[Boltzmann equation in the hybrid HSE06] CuPd₃O₄ (No. 53), temperature: 300: phonon ⟨Γ/ω⟩ at room temperature (HSE06, BTE) = 0.40 %, ratio of coherences' conductivity κ_C to total lattice thermal conductivity at room temperature (Boltzmann equation, HSE06) = 0.41 %